DFT results

GGA-PBEsol predicts that AlCo4GaNb2 (P4/mmm, No. 123) (P4/mmm-type order, 67% pairs of dissimilar atoms) has an average volume per atom of 13 Å³/atom.
GGA-PBEsol gives MgCr3VTe8 (R3m) an electronic DOS in a window of about ±0.4 eV centered on the Fermi energy of 0.415 states/eV per atom, a DOS spin polarization near EF of 26.44 % and a maximum local spin moment of 2.836 Bohr magnetons.
rVV10 gives SSe9Ti5 (P3m1, No. 156) an average volume per atom of 22 Å³/atom.
HSE12 gives In5Ga3Bi8 (C2/m) (remark: doubtful) an electronic DOS in a window of about ±0.4 eV centered on the Fermi energy of 0.493 states/eV per atom.